Calculated properties

Compound	Space group	Case	Method	Remark	γ_surf [J/m^2]
(11-20)-oriented CF2N2Sr2 surface	P-3m1, trigonal	8.0-Å-thick slab	r2SCAN+D4	-	0.66
(010)-oriented CGe2Si5 surface	Cm, monoclinic	9.2-Å-thick slab	SOGGA	doubtful: it includes the strain energy of another functional's geometry	0.99
(110)-oriented FeGeRuTi surface	F-43m, cubic	10.4-Å-thick slab	DFT-LDA	doubtful: it includes the strain energy of another functional's geometry	2.62
(010)-oriented Al2NiPd6 surface	Fmmm, orthorhombic	10.3-Å-thick slab	rev-vdW-DF2	doubtful: it includes the strain energy of another functional's geometry	1.66
(11-20)-oriented BiK2Rb surface	P-6m2, hexagonal	6.2-Å-thick slab	WC	doubtful: it includes the strain energy of another functional's geometry	0.23
(11-20)-oriented CuGePSe surface	R3m, rhombohedral	13.4-Å-thick slab	GGA-PBEsol	-	0.57
(100)-oriented AgBiCl6Rb2 surface	I4/m, tetragonal	3.7-Å-thick slab	SG4	doubtful: it includes the strain energy of another functional's geometry	0.20
(100)-oriented HfNbPd surface	P4/nmm, tetragonal	8.5-Å-thick slab	HSE	doubtful: it includes the strain energy of another functional's geometry	2.19
(110)-oriented AgAuGaSc surface	F-43m, cubic	4.6-Å-thick slab	GGA-PBEsol	-	1.16
(100)-oriented Ag4BaPd2 surface	I4/mmm, tetragonal	10.5-Å-thick slab	r2SCAN+SOC	doubtful: it includes the strain energy of another functional's geometry	0.78
(100)-oriented SiZr2 surface	I4/mmm, tetragonal	7.7-Å-thick slab	GGA-PBEsol	-	2.07
(110)-oriented HMgN surface	Ama2, orthorhombic	7.0-Å-thick slab	r²SCAN	-	1.09